Calculated properties

[r²SCAN with hybrid band edges] film of a-Be2La2O5 on 4H-SiC (remark: a learned potential made the glass; this method failed a lab check: barrier for electrons): conduction-edge offset (Be2La2O5 minus 4H-SiC) = 0.756 eV
[r²SCAN+rVV10 with HSE06 band edges] Im-3m Li(100) on Fm-3m CaO(100), fit 2 (remark: this method failed a lab check: a barrier's change between two metals on one substrate): electron Schottky barrier = 1.20 eV, hole Schottky barrier = 4.11 eV
[r²SCAN with HSE06 band edges] NbC on CdSe(0001) (remark: this method failed a lab check: a barrier's change between two contacts on one III–V crystal; this method failed a lab check: a barrier's change between two nitrides or other such compounds on Si or Ge): electron Schottky barrier = -0.500 eV, hole Schottky barrier = 1.91 eV
[r²SCAN+rVV10 with HSE06 band edges] monolayer SnO on As(01-12) (remark: this method failed a lab check: a barrier's change between two contacts, against spectra): electron Schottky barrier = 2.06 eV, hole Schottky barrier = 1.93 eV
[r²SCAN+rVV10 with HSE06 band edges] monolayer ZrS3 on Pt(110) (remark: the sheet didn't stay whole; this method failed a lab check: a barrier's change between two contacts, against spectra): electron Schottky barrier = 0.380 eV, hole Schottky barrier = 1.64 eV
[r²SCAN+rVV10 with HSE06 band edges] cubic LaPt2(100)/cubic BeTe(100), coincidence cell 2 (remark: this method failed a lab check: a barrier's change between two metals on one substrate): electron Schottky barrier = 1.02 eV, hole Schottky barrier = 1.37 eV
[r²SCAN+rVV10 with HSE06 band edges] Ir(001)/YPO4(100) stack: electron Schottky barrier = 4.38 eV
[r²SCAN with HSE06 band edges] Sr5Ge3 on SiGe(001): electron Schottky barrier = 0.277 eV, hole Schottky barrier = 0.757 eV